We ran PBEsol on r2SCAN+rVV10 geometries on a freestanding (011)-oriented nonpolar Pbcn HfO<sub>2</sub> thin film with a thickness of 3 cation layers (indices in the a, b, c = 4.9, 5.7, 5.2 Å setting, adsorbate-free) (remark: not checked against measurements) and found that its ΔE<sub>bulk</sub> of the parent phase relative to the m-phase (P21/c) is 133.1 meV per cation. When a free-standing (101) film of 8 cation layers cut from polar orthorhombic (Pca21) Hf0.5Zr0.5O2 (polar axis c, Hf and Zr in alternate planes, 1×2 cell, with 1 × (OH⁻ added on the positive face and H⁺ added on the negative face) per 74 Å² cell) is calculated with r2SCAN+rVV10 (remark: not checked against measurements), the ΔE<sub>bulk</sub> of the parent phase relative to the m-phase (P21/c) is 38.7 meV per cation. When a free-standing (001) slab of tetragonal (P42/nmc) ZrO<sub>2</sub> with 4 cation layers (planes indexed in a 3.6 Å × 3.6 Å × 5.2 Å cell, no surface passivation, after in-plane cell relaxation, using pre-relaxation areas) is calculated with HSE06 on r2SCAN+rVV10 geometries (remark: not checked against measurements), the ΔE<sub>bulk</sub> of the parent phase relative to the m-phase (P21/c) is 95.3 meV per cation.